formula  space group  functional  largest atomic moment [μB]  magnetisation [T]  size of the spin polarisation at Fermi level [%]  lead of parallel spins over the best other order [meV per magnetic atom]
RuPt8Ga7Sn8  F-43m, No. 216  r2SCAN  0.93  0.02  17  11